Computed values

crystal; space group; case; theory; remark; result
Si3N4/Al0.25Ga0.75N (polar faces); -; "N atom (bonded to 1 H at 1.02 Å and 2 Si at 1.69 to 1.80 Å; 5.2 Å into the amorphous Si3N4 from the interface at the metal face (0001) of Al0.25Ga0.75N) in a stack"; HSE06; one small model of the interface; q_IAO(N) in the ground state -1.01 e
In-doped wurtzite Al0.75Sc0.25N with In on 4.17% of cation sites; -; σ = 0, single SQS configuration, Al34Sc12In2N48; LDA; the same calculation in r2SCAN+rVV10 missed its lab check; "ordinary component of the high-frequency dielectric tensor, E ⊥ c 5.24; out-of-plane optical dielectric constant (parallel to c) 5.50"
amorphous In-Ga-Zn oxide (In:Ga:Zn = 1:1:2); -; "O atom (bonded to 2 In, 1 Ga and 1 Zn; 3.10 Å from the defect) at interstitial H (charge +1; as a hydroxyl; nearest metals In at 2.5 Å, Zn at 2.5 Å, In at 2.7 Å, In at 2.7 Å and Zn at 2.7 Å)"; r2SCAN; "not checked against measurements; a learned potential made the glass; without the cell's charged background, about 0.2 eV higher per unit of positive charge; with the core hole its sign may differ"; "initial-state ΔBE(O 1s) vs. the O mean in the defect-free film 0.17 eV; O 1s binding energy shift in the initial-state approximation, relative to the same atom without the defect 0.04 eV"
w-Al0.75Sc0.25N with Mg at 12.5% of the metal sites and charge-balancing vacancies at 4.17% of the N sites; -; zero external stress, single Al30Sc12Mg6N46 SQS cell, concerted ferroelectric switching via layered hexagonal geometry; r2SCAN+rVV10; -; "volume per cation at the transition state 22.18 Å^3; (c/a)_TS 1.316; computed E_g (at the transition state) 0.87 eV"
Si:ZrO2, tetragonal P42/nmc, 6.25% cation-site substitution with 3.12% O-site vacancies that are not charge-compensated; -; σ = 0, single SQS configuration, Zr30Si2O62; r2SCAN+rVV10; -; "Si effective coordination number 4.0; d_mean(Si), bond length 1.673 Å; Zr effective coordination number 6.4; d_mean(Zr), bond length 2.146 Å; O effective coordination number 3.0; d_mean(O), bond length 2.081 Å"
aqueous-phase hydrolysis of the Ge-O linkage by water in the Ge(OH)3-OGeH3 cluster representing GeO2; -; in pure water, 3 extra waters treated explicitly, associative pathway other than the most favorable one found; ωB97M-V/SMD//B3LYP-D4; this method missed its lab check; Gibbs free energy of activation ΔG‡ at 25 °C for the greatest climb from the reactants or any previously reached minimum 68.4 kJ mol⁻¹
a-HfO2 with an OH site density of 6.7 sites/nm²; -; "reaction C3H9Si* + H2O → C3H10OSi + H* at a full inhibitor layer of methoxytrimethylsilane (bound by SiMe3(OMe) + H* → SiC3H9* + CH4O; 2.5 per nm²), in-plane cell area 1.19 nm²"; r2SCAN+rVV10; one patch of a glass that a learned potential made; length of the H-O bond created by the reaction, measured in the product 0.96 Å
HF on freestanding 1L-MoSe2; -; non-dissociative adsorption, θ = 0.66 nm⁻²; r2SCAN+rVV10 in VASP; not checked against measurements; adsorption energy, defined as E(adsorbate/surface) − E(surface) − E(free adsorbate) -0.16 eV
ZnSe; F-43m; slip by 1/2[1-10] on the (111) plane, shuffle-type slip, 2×10²⁰ e⁻/cm³ of free carriers; r2SCAN; not checked against measurements; "γ_usf with in-plane atomic positions held fixed and relaxation along the plane normal 845 mJ/m²; fractional slip displacement at the energy maximum, relaxed only along the plane normal 0.5; ideal shear strength (atoms relaxed only normal to the slip plane) 7.07 GPa"
reaction InCl2(PH3)(g) + e⁻ → InCl(PH3)(g) + Cl⁻(g); -; -; B2GP-PLYP-D3(BJ)//ωB97X-D3(BJ); not checked against measurements; thermochemical threshold E_th(0 K) -1.49 eV
amorphous oxide with a metal composition of In:Ga:Zn = 2:2:1; -; O atom (neighbours Ga at 1.85 Å (which has 4 O), In at 2.09 Å (6 O), In at 2.11 Å (6 O)), pristine, quenched model 4, 1 eV broadening, energies calibrated against the measured ZnO peak; r2SCAN with a full core hole; "such values missed their lab check; a learned potential made the glass"; O K-edge XAS peak position (5th of 5 peaks) 546.2 eV
amorphous In-Ga-Zn oxide (In:Ga:Zn = 1:3:2); -; "H atom (of a hydroxyl; nearest O at 0.969 and 2.81 Å; its O has Ga at 1.94 Å (which has 5 O), Zn at 2.00 Å (4 O)) at interstitial H (charge -1; as a hydroxyl; nearest metals Ga at 2.4 Å, Zn at 2.5 Å, In at 3.1 Å, Ga at 3.4 Å and Zn at 3.7 Å)"; HSE06 on r2SCAN geometries; "such values missed their lab check, which had only other elements; a learned potential made the glass; it may ionize in a larger cell; metals trap two of the electrons, and in HSE06 such forms are almost never as stable as charge +1"; "²H QCC (C_Q) 0.296 MHz; asymmetry parameter η of the electric field gradient tensor 0.08"
bare β-Si3N4(0001); -; "reaction Si2Cl6 → SiCl3* + SiCl3* (dissociative adsorption; SiCl3 = trichlorosilyl), A_cell = 1.50 nm²"; RPBE//r2SCAN+rVV10; "not checked against measurements; other bonds change too"; reaction energy ΔE (separated reactants → product) -2.50 eV
the reaction CH3C(CH3)N* + O* → CH3C(CH2)N* + OH* on W(110); -; -; harmonic transition-state theory on r2SCAN+rVV10//rev-vdW-DF2; the same calculation in rev-vdW-DF2 missed its lab check on barriers; "200 °C forward rate constant per site at unit coverages, log10(k/s⁻¹) -0.8; 300 °C forward rate constant per site at unit coverages, log10(k/s⁻¹) 1.5; 400 °C forward rate constant per site at unit coverages, log10(k/s⁻¹) 3.1; log10 of the reverse rate coefficient in s⁻¹ per surface site at 300 °C, for unit coverages of the reacting species 6.2"
second transition state in the aqueous cleavage of the Si-Si bond of SiH-Si at a corner of a ten-atom cage cut from silicon and capped with H, as on a (111) face (a cluster model of silicon) by HF2⁻; -; "3 further explicit waters, etchant at 1 mol/L, associative path; at this point: Si-Si breaks and H transfer"; ωB97M-V/SMD//B3LYP-D4; -; "Si-Si WBO (bond to leaving group) 0.08; charge of the central Si in Knizia's intrinsic atomic orbital scheme 0.69 e; leaving-silicon IAO charge -0.22 e"
product-side complex on the gas-phase abstraction pathway from RhF6 + H to RhF5 + HF; -; multiplicity = 3; PBE0-D3(BJ)//ωB97X-D3(BJ); not checked against measurements; relative enthalpy at 298 K (vs. separated reactants) -437.2 kJ mol⁻¹
Rh; Fm-3m; F interstitial defect; PBEsol + defect scattering theory; -; residual resistivity increase per at.% of defects, dilute limit 4.19 μΩ cm per at.%
amorphous In-Ga oxide (In:Ga = 1:5); -; "Ga atom (bonded to 6 O; 3.68 Å from the defect) at interstitial H (charge -1; as H on metal; nearest metals Ga at 1.5 Å, Ga at 2.5 Å, In at 2.5 Å, Ga at 3.0 Å and Ga at 3.2 Å)"; r2SCAN; "such values missed their lab check; a learned potential made the glass; usually not the lowest form at this charge; includes a lasting rearrangement of the glass; the sign means little, as η is near 1"; "⁷¹Ga C_Q -7.5 MHz; asymmetry parameter η of the electric field gradient tensor 0.94"
the gas-phase dissociative ionization e⁻ + VOBr → VO⁺ + Br + 2 e⁻; -; -; PBE0-D3(BJ)//ωB97X-D3(BJ); not checked against measurements; thermochemical threshold E_th(0 K) 11.16 eV
amorphous SiO2 with 4.1 OH per nm²; -; "reaction MoF6 → MoF5* + F* at a full inhibitor layer of butylphosphonic acid (bound by BuPO3H2 + OH* → PC4H10O3* + H2O; 3.4 per nm²), less one molecule per cell,, 1.45 nm² cell"; r2SCAN+rVV10; "not checked against measurements; an unconfirmed saddle; one patch of a glass that a learned potential made; the slab has a lower form"; "ΔE‡ relative to the separated reactants 0.37 eV; energy barrier with respect to the adsorbed state 1.45 eV"
tetragonal P42/nmc ZrO2 with Ga and Nb substituting 6.25% and 6.25% of the cations, respectively; -; σ = 0, single SQS configuration, Zr28Ga2Nb2O64; PBEsol; not checked against measurements; "shortest axis of the pseudocubic unit cell 5.049 Å; b_pc (a_pc ≤ b_pc ≤ c_pc) 5.054 Å; length of the longest pseudocubic cell edge 5.206 Å"
fourth transition state in the aqueous cleavage of the Ge-Ge bond of GeHF2-GeH3 (a cluster model of germanium) by HF2⁻; -; "3 further explicit waters, etchant at 1 mol/L, associative path; at this point: 2 H transfers"; ωB97M-V/SMD//B3LYP-D4; -; "charge of the central Ge in Knizia's intrinsic atomic orbital scheme 1.64 e; leaving-germanium IAO charge -0.31 e"
gas-phase ion-pair formation e⁻ + InH2(hmds) → InH(hmds)⁺ + H⁻ + e⁻; -; hmds: bis(trimethylsilyl)amido; r2SCAN-D4//ωB97X-D3(BJ); not checked against measurements; thermochemical threshold E_th(0 K) 8.09 eV
Ta; Im-3m; unsupported (100) film with a thickness of 0.5 nm, made, number of atomic layers: 3, T: 300 K, transport axis: [001]; PBEsol on rescaled r2SCAN geometries; not checked against measurements; "ballistic conductance normalised to width 7.08 G₀/nm; ballistic Landauer conductance per cross-sectional area G/A 1.11 ×10¹⁵ S/m²; bulk-normalized ballistic conductance per area 0.602; conductivity ratio σ/σ_bulk assuming equal, constant relaxation times 0.563"
single Ir atom adsorbed on clean MgO(100); -; -; transition-state theory on r2SCAN+rVV10; "this method missed its lab check on barriers; assumes that the spin changes freely along the path"; "per-path rate constant for hopping in the lowest-barrier direction at 25 °C 300 s⁻¹; per-path rate constant for hopping in the lowest-barrier direction at 100 °C 26000 s⁻¹; per-path rate constant for hopping in the lowest-barrier direction at 250 °C 4.2e+06 s⁻¹; per-path rate constant for hopping in the lowest-barrier direction at 400 °C 6.9e+07 s⁻¹"
solute C at the Σ9 (111)/(-1-15) asymmetric grain boundary ([1-10] tilt axis) in fcc copper; -; one solute per 1.00 nm² of boundary area; RPBE; the same calculation in r2SCAN missed its lab check; impurity segregation energy at the preferred site with respect to an interstitial position in bulk Cu (negative = exothermic) -0.48 eV
Si2ON2; Cmc21; interstitial Ru; HSE06; "a lower state may be missing; this method missed its lab check"; upper limit of the stable charge-state range 2 e
SiF3N(CH3)2* → N(CH3)2* + SiF3* on Si-terminated NbSi2(10-12); -; -; RPBE//rev-vdW-DF2; DFT didn't follow the whole path; transition-state level on the energy profile, with the gas-phase reactant as zero 1.13 eV
the reactant complex of the gas-phase reaction HfCpCl3 + Si(OSiH3)3 → HfCpCl2 + SiCl(OSiH3)3; -; "doublet; second reactant: a molecular model of an E′ centre, which is a threefold Si with an unpaired electron; surface modeled: silica"; PW6B95-D3(BJ)//ωB97X-D3(BJ); "not checked against measurements; strong spin-orbit coupling is left out"; relative enthalpy at 298 K (vs. separated reactants) -72.4 kJ mol⁻¹
originally bare TiN(100) in which 5.6 N per nm² were replaced by 2 O apiece; -; removal of one surface atom as Ti(g), 0.71 nm² slab cell; r2SCAN+rVV10; "not checked against measurements; a rebuilt layer, which a real surface needn't reach; an upper bound"; E_rem, lowest value among the sites found, any ligands sourced from the surface 7.54 eV
hydrogenated amorphous silicon carbide (SiC:H) with 42% H (modelled as Si40C44H60); -; reaction Si-CH3 + HCl → Si-Cl + CH4 of one molecule with one Si-CH3 bond, at one 1.89 Å bond picked for a low product, with the attacked Si bonded to 4 C, and the leaving C to 3 H and 1 Si at angles of 104°, 109° and 122° to the bond; r2SCAN on r2SCAN+rVV10 geometries; "not checked against measurements; the glass is a bond-switching model"; energy of the pre-reaction complex relative to the gas-phase molecule and the bare glass -0.06 eV
borophosphosilicate glass (BPSG) with 3 B and 2 P atoms per 14 Si atoms (Si28B6P4O75 cell); -; one Cl2 molecule, min.-energy site, 1 cell, d(center–nearest atom) = 2.73 Å in pristine glass, min. contact d(Cl···O) = 2.93 Å; PBE0-D3(BJ) on r2SCAN+rVV10 geometries; "not checked against measurements; the glass is a bond-switching model"; ΔE_sol (free gas → dissolved state, negative if exothermic) -0.37 eV